DFT results

We ran DFT-r2SCAN on PtCa₂As₂(0 0 1) (C2/m) (9.6 Å film) and found that its theoretical energy band gap is 0.00 eV.

We ran DFT-r2SCAN on Ge substituting for Al (next to 6 Al, 3 Co, 4 Ir and 1 Rh) in Ir2RhCoAl4 (R-3m) (1 in 16) and found that its electronic density of states near the Fermi level (within about 0.4 eV) is 0.291 states/eV per atom, its spin polarisation in the vicinity of the Fermi level is 50.44 % and its maximum site-projected spin moment is 1.155 μ_B.

When CdZnZr₄O (P1̄) is calculated with DFT-PBEsol, the average volume per atom is 18.0 Å^3/atom.

When SnPd₆Mg₅ (P2/m) is calculated with r2SCAN+rVV10, the average volume per atom is 15.9 Å^3/atom.

We ran DFT-PBEsol on V substituting for Cd (next to 4 Te) in Cd3Hg2Se2Te3 (Cm) (1 in 9) (remark: doubtful: the moment doesn't fit the electron count, so bands are partly filled on this k-mesh) and found that its theoretical energy separation between the highest filled and lowest empty states is 0.000 eV.

We ran r2SCAN+SOC on S substituting for Te in a sheet of Zr3Se4Te2 (25% S) and found that its ionization potential is 5.34 eV.

We ran DFT-r2SCAN on Cu₇Ag(1 1 0) (P4/mmm) (9.2 Å film) and found that its theoretical energy band gap is 0.00 eV.

When PbTe₂(0 0 1) (Pnnm) (9.5 Å film) is calculated with DFT-r2SCAN, the E_surf is 0.18 J m-2.

When FeMnB₃ (Cmcm) is calculated with DFT (LDA), the theoretical energy band gap is 0.00 eV.

We ran MS1 on a neutral As-on-In antisite (site 3 of 4) in Al₂In₄N₅As (Cm) (36-atom cell, from the pure elements) (remark: doubtful: it includes the strain energy of another functional's geometry) and found that its formation energy E_f is 1.86 eV.

When SnZr₃Se₆Te₂ (P1) is calculated with r2SCAN+D3(BJ), the theoretical energy band gap is 0.00 eV.

When SrYAu2Al2 (Pmn21) is calculated with r2SCAN+rVV10, the electronic density of states near the Fermi level (within about 0.4 eV) is 0.521 states/eV per atom.